{"formula": "Sn3(PO4)F3 (11-20) surface", "sg": "R3", "case": "F-terminated, with Sn beneath, from the bulk band edges", "xc": "DFT-r2SCAN", "electron affinity [eV]": 2.2}
{"formula": "MgNbPd6 (101) surface", "sg": "P4/mmm", "case": "terminated by half a plane of MgPd, with 2 Pd beneath", "xc": "DFT-r2SCAN", "outer atoms move out from slab middle (Mg) [Å]": -0.17, "outer atoms move out from slab middle (Pd) [Å]": -0.12}
{"formula": "Sc4SiSe3 (101) surface", "sg": "I4/mmm", "case": "terminated by half a plane of ScSe, with ScSe and ScSi beneath", "xc": "DFT-r2SCAN", "tensile surface stress averaged over directions [N/m]": 1.1}
{"formula": "2H-MoS2", "case": "F_S center", "xc": "DFT-HSE06", "transition level above valence band (+1/0) [eV]": 0.55, "transition level below conduction band (+1/0) [eV]": 0.89, "transition level above valence band (0/-1) [eV]": 1.41, "transition level below conduction band (0/-1) [eV]": 0.04}